PBEsol+DMFT run on CuAl2-type FeGe₂, +2% axial strain in the [100] direction finished: largest lasting moment of a d shell in the paramagnet = 0.984 μB, largest instantaneous moment of a d shell = 1.925 μB, mass enhancement of the quasiparticles = 2.734
PBEsol run on Ir3AgCu2 (P3m1), +1% biaxial strain in the (10-10) plane finished: volume = 13.9 Å³/atom
PBEsol run on Cs4Te3Se (Pm) finished: onset of strong absorption (10 per μm) = 1.646 eV, reflectance at 589 nm = 19.44 %, refractive index at 589 nm = 2.195, extinction coefficient at 589 nm = 0.831, refractive index at 193 nm = 1.396, extinction coefficient at 193 nm = 1.369
PBEsol run on MoHfO₅ (Amm2), 2 GPa finished: density of states within about 0.2 eV of the Fermi level = 0.373 states/eV per atom
SevenNet-0 (machine-learned potential) run on AlIr₂Pt₃ (Cmmm) (remark: without LO-TO splitting) finished: highest zone-center phonon = 286 cm-1
HSE06 run on ordered CdS₀.₆Se₀.₄ (Immm), [001]–[100] shear strain: +0.75% finished: mean distance to the nearest neighbour = 2.732 Å, shortest distance from Cd to its first shell of neighbours = 2.714 Å, longest distance from Cd to its first shell of neighbours = 2.877 Å
r2SCAN run on TiCaF₅ (Immm) (remark: not the ground state) finished: magnetic moment = 0.00 μB/atom
rev-vdW-DF2 run on MoTi (Fd3̄m) finished: density of states within about 0.2 eV of the Fermi level = 1.575 states/eV per atom, shear modulus (Hill average) = 47.31 GPa, Young's modulus (Hill average) = 130.7 GPa, elastic constant C11 = 265.1 GPa, elastic constant C12 = 142.2 GPa, elastic constant C44 = 39.68 GPa